Calculated properties

crystal & symmetry & method & remark & largest atomic magnetic moment [μ_B] & saturation magnetic polarisation Js [T] & energy advantage of parallel spin alignment over the best alternative arrangement [meV per magnetic atom] \\
\hline
GeIrF8 & C2/c & r2SCAN & the magnetic order is undecided & 0.44 & 0.09 & 0.0 \\